## In2GaSb3 [Cm], Se substituting for Sb (next to 2 Ga and 2 In), 1 in 15
r2SCAN results
theoretical energy of the lowest unoccupied state relative to the highest occupied state: 0.000 eV